Calculations on monoclinic Al4GeO8 in C2/m with r²SCAN yield an ε(0) of 8.3.
With r²SCAN, we obtain for rhombohedral K2TiSi3O9 in R3 an ordinary refractive index of 1.694 and a n (E ∥ c) of 1.638.
Calculations on Cs2Cd(SeO3)2 in R-3m with r²SCAN yield a highest lattice vibrational frequency of 802 1/cm, a maximum ω_LO(Γ) of 801 1/cm, a ⟨ω_ph⟩ of 282 1/cm, a Debye temperature Θ_D based on the mean phonon frequency ⟨ω⟩ of 541 K, a widest phononic band gap of 207 1/cm and a ZPE of 52.4 meV atom⁻¹.
With r²SCAN+rVV10, we obtain for orthorhombic aluminium selenide in Imm2 (at 300 K) a phonon frequency below which 50% of the heat is carried of 56 1/cm and a phonon frequency below which 90% of the heat is carried of 119 1/cm.